First-principles data

TiTaMn2 (P4/mmm); r2SCAN meta-GGA; abs. cross section per particle volume (small sphere in water, 400–700 nm): 7.1 μm²/μm³; abs. cross section per particle volume (small sphere in water, 700–1350 nm): 5.5 μm²/μm³